DFT results

[PBE] tetragonal Zr3HfSe8 (P-4m2) (remark: without LO-TO splitting): highest optical phonon frequency at Γ = 226 cm⁻¹
[r²SCAN] CaPbHf2O6 (P4/mmm) (remark: without LO-TO splitting): highest optical phonon frequency at Γ = 814 cm⁻¹
[GFN1-xTB (tight binding)] Ge3Sn (P63mc) (remark: without LO-TO splitting): highest optical phonon frequency at Γ = 248 cm⁻¹
[PBE+D3(BJ)] monoclinic PtZrS4 (P2/m) (remark: without LO-TO splitting): highest optical phonon frequency at Γ = 341 cm⁻¹
[MACE-MPA-0+D3(BJ) (machine-learned potential)] Sc2Se2Te (R3m) (remark: without LO-TO splitting): highest optical phonon frequency at Γ = 265 cm⁻¹
[PBEsol] cubic SiGe7 (P-43m), under biaxial strain of +2% in the (110) plane (remark: without LO-TO splitting): highest optical phonon frequency at Γ = 366 cm⁻¹
[r²SCAN] gallium nitride (GaN), two-dimensional structure (remark: doubtful; without LO-TO splitting): highest optical phonon frequency at Γ = 796 cm⁻¹
[PET-OMat-S+D3(BJ) (machine-learned potential)] monoclinic Zr2I3Br3 (Pm) (remark: without LO-TO splitting): highest optical phonon frequency at Γ = 239 cm⁻¹
[optB86b-vdW] tetragonal SrCaO4 (I422), uniaxially strained by +3% along [001] (remark: without LO-TO splitting): highest optical phonon frequency at Γ = 834 cm⁻¹
[PET-OMat-S+D3(BJ) (machine-learned potential)] GaS, sheet, on the lattice of GaSe (remark: without LO-TO splitting): highest optical phonon frequency at Γ = 319 cm⁻¹
[MACE-MPA-0 (machine-learned potential)] monoclinic Al3InP2Sb2 (Pm) (remark: without LO-TO splitting): highest optical phonon frequency at Γ = 384 cm⁻¹
[PBE] trigonal Zn2MgS2Se (P3m1), under biaxial strain of -1.5% in the (0001) plane (remark: without LO-TO splitting): highest optical phonon frequency at Γ = 352 cm⁻¹
[PBE] tetragonal Al2CuIr (P4/mmm) (remark: without LO-TO splitting): highest optical phonon frequency at Γ = 380 cm⁻¹
[PBEsol] orthorhombic AuAgTe (Cmcm), uniaxially strained by -4.5% along [001] (remark: without LO-TO splitting): highest optical phonon frequency at Γ = 189 cm⁻¹
[CHGNet 0.3.0 (machine-learned potential)] trigonal NiCoTe2 (P-3m1), pressurized to 20 GPa (remark: without LO-TO splitting): highest optical phonon frequency at Γ = 236 cm⁻¹
[PET-OMat-S (machine-learned potential)] δ-tantalum nitride (Fm-3m) (remark: without LO-TO splitting): highest optical phonon frequency at Γ = 392 cm⁻¹